First-principles data

| Compound | Symmetry | Functional | Mean bond length between the Ir site and its 12 nearest neighbours [angstrom] |
|---|---|---|---|
| PdIrCo$_{2}$ | P2$_{1}$/m | PBEsol | 2.660 |